Calculated properties

LAK predicts that Sc₄Pd₄SnPb (No. 83) has a D(E) averaged from about 0.4 eV below to about 0.4 eV above EF of 0.466 states/eV per atom.
r²SCAN predicts that the neutral V_N defect (site 3 of 3) in In₂NP (No. 156) (36-site supercell) has an average outward relaxation of the first-neighbor shell around the defect of 0.016 Å and a max. displacement of host atoms of 0.593 Å.
PET-OMat-S (machine-learned potential) predicts that the Ni_Ru defect in Hf₂MoRu (No. 123) (1 in every 8 substituted) has a substitutional energy of 0.53 eV.
r²SCAN gives the neutral V_Mg defect (site 1 of 2) in Mg₂HfZrRh₄ (No. 123) (32-site supercell) a D(E) averaged from about 0.4 eV below to about 0.4 eV above EF of 0.277 states/eV per atom.